formula & symmetry & case & functional & remark & calculated band gap [eV] & lab value \\
\hline
orthorhombic silver aluminum oxide & - & biaxially strained by -1.2% in the (001) plane & LDA & - & 0.80 & unstrained AgAlO2 (orthorhombic β, Pna21): band gap = 2.95 eV \\
MgTaPt$_{2}$ & P4/mmm & - & HSE03+SOC & - & 0.00 & - \\
CaMnSi$_{2}$O$_{6}$ & R$\bar{3}$ & -3% axial strain in the [11$\bar{2}$0] direction & LC-ωPBE & - & 8.70 & - \\
ScIn$_{2}$AlN$_{4}$ & R$\bar{3}$m & biaxially strained by +1.2% in the (0001) plane & DD-PBE0 & - & 2.59 & - \\
MgYSn$_{2}$ & P4/mmm & - & optB88-vdW & - & 0.00 & - \\
HfPt$_{2}$Se$_{3}$Te$_{3}$ & P3m1 & - & r²SCAN & - & 0.00 & - \\
CSi7 & Pmm2 & - & HSE & - & 0.00 & - \\
CsLi2LaI6 & R3 & - & LC-ωPBE & - & 9.27 & - \\
Cu$_{2}$ZnAl & Fm$\bar{3}$m & in the unit cell of Ir$_{2}$ZnAl & HSE & - & 0.00 & - \\
Cs$_{2}$K$_{3}$NaH$_{4}$F$_{2}$ & C2 & biaxially strained by +0.5% in the (001) plane & mTASK & - & 7.34 & - \\
CsVOBrCl$_{3}$ & P1 & - & N12-SX & - & 2.20 & - \\
nickel monosilicide & P6$_{3}$/mmc & - & MS2 & - & 0.00 & NiSi (Pnma): band gap = 0 eV (metallic, no gap) \\
K$_{2}$LuGaO$_{4}$ & P2/m & - & optB88-vdW & - & 2.18 & - \\
AlB2-type tantalum diboride & - & biaxially strained by -1.2% in the (10$\bar{1}$0) plane & GGA-PBEsol & - & 0.00 & unstrained TaB2 (P6/mmm): band gap = 0 eV (metallic, no gap) \\
CsVSSe$_{2}$ & P$\bar{1}$ & - & GGA-PBEsol & - & 0.00 & - \\
AgHg$_{2}$ScSe$_{3}$S & Cm & in the unit cell of AgHg$_{2}$GaSe$_{3}$S & HSE & - & 1.63 & - \\
zirconium trisulfide & P2$_{1}$/m & - & HSE06+D3(BJ) & - & 2.00 & optical gap = 2.08 eV (ZrSe3 type, single crystal, indirect exciton gap, E perpendicular to b, optical absorption) \\
Ba2ZrHfO6 & P4/mmm & - & HSE & - & 4.85 & - \\
Y$_{2}$In$_{2}$Se$_{3}$S$_{3}$ & Cm & - & r2SCAN+D3(BJ)-ATM & - & 1.12 & - \\
GaAl$_{2}$P$_{2}$As & I$\bar{4}$m2 & biaxially strained by +4.5% in the (001) plane & HSE & - & 1.74 & - \\
RbPtF$_{6}$ & R$\bar{3}$ & in the unit cell of KPtF$_{6}$ & HSE & - & 0.00 & - \\
KP3 & I4/mcm & - & HSE & - & 1.75 & - \\
In$_{2}$GaAs$_{2}$Sb & P1 & - & r2SCAN+SOC & doubtful: so small a gap may close between the k-points & 0.03 & - \\
YTlTe$_{2}$ & R$\bar{3}$m & - & GGA-PBEsol & - & 0.29 & - \\
Y$_{4}$GeO$_{8}$ & C2/m & - & GGA-PBEsol & - & 2.90 & - \\
HfNb3O6 & R-3 & - & HSE & - & 2.03 & - \\
Pb2MgSSe2 & Imm2 & - & HSE & - & 0.99 & - \\
In$_{2}$NSb & P3m1 & - & GGA-PBEsol & - & 0.00 & - \\
Bi4Sb2S3 & P-3m1 & - & HSE06+D3 & - & 0.75 & - \\
Ca$_{2}$AlSn$_{3}$Ge$_{4}$ & Cm & - & HSE & - & 0.00 & - \\
Mg2AlBiO6 & R3 & - & r2SCAN0 & - & 4.06 & - \\
Ir$_{3}$Zn & Cmmm & - & HSE & - & 0.00 & - \\